First-principles data

formula & space group & case & method & density of states within about 0.4 eV of the Fermi level [states/eV per atom] \\
\hline
Sc$_2$IrAg & No. 123 & cobalt substituting for iridium, 1 in 8 & HSE06 & 0.461 \\